Calculated properties

Compound, Symmetry, Case, Functional, Remark, Result, experiment
ZrSnGeSiO8, Pm, -, DFT-HSE06, -, calculated bandgap energy 3.62 eV, -
Al2B2N3P (010), Cm, 6.7 Å film, DFT-PBE, -, ionization potential (IP) 4.81 eV, -
cubic SrCl2 (110), -, 22.0 Å film, HSE06@PBE, -, ionization potential (IP) 7.15 eV, -
CdPtF6, R-3, "neutral cadmium monovacancy (V_Cd), 32-atom cell", DFT-r2SCAN, -, calculated largest energy gap near the Fermi level 2.183 eV; calculated energy separation between the highest filled and lowest empty states 0.000 eV, -
LaRuSi, P4/nmm, "copper substituting for ruthenium (Cu_Ru), 1 in 8", SCAN, doubtful: it includes the strain energy of another functional's geometry, substitutional energy 1.20 eV, -
rock-salt NiH (110), -, 6.5 Å film, DFT (LDA), -, WF 4.32 eV, -
GeSiN2O, Cm, -, SCAN, -, calculated bandgap energy 3.87 eV, -
In3Al2GaN6 (010), Cm, 10.0 Å film, MACE-MPA-0 (machine-learned potential), -, specific surface energy 1.33 J/m², -
GaAlO3, R3m, "sheet, 1 layer", SevenNet-0+D3(BJ) (machine-learned potential), -, energy of cleavage 0.80 J/m², -
ordered GaTe0.25Se0.25S0.5, P3m1, "neutral tellurium on the gallium site (Te_Ga) (site 4 of 4), 32-atom cell, from the pure elements", PET-OMat-S+D3(BJ) (machine-learned potential), -, defect formation enthalpy ΔHf 2.98 eV, -
ordered In0.4Al0.6Sb (11-20), R3m, 6.8 Å film, DFT-PBE, -, electron affinity χ 4.59 eV, -
ordered GaP0.5Sb0.5 (11-20), P3m1, 8.1 Å film, DFT (LDA), -, electron affinity χ 4.07 eV, -
θ-TaN, P-6m2, "(11-20) surface, 7.3 Å film", DFT-PBEsol, -, average nearest-neighbour interatomic distance 2.134 Å; separation of the film's two opposite outermost atomic planes 5.671 Å; shortest interatomic distance 2.048 Å, -
Ga2AlAsSb2, Imm2, -, revPBE, doubtful: the gap is so narrow that the bands may be crossed or inverted, calculated bandgap energy 0.03 eV, -
rutile MnF2, P42/mnm, -, DFT-PBEsol, -, calculated largest energy gap near the Fermi level 1.907 eV; calculated energy separation between the highest filled and lowest empty states 1.907 eV, band gap = 9.0 eV (rutile)
Al3PAsSb, P3m1, -, HSE06+D3(BJ), -, calculated bandgap energy 1.28 eV, -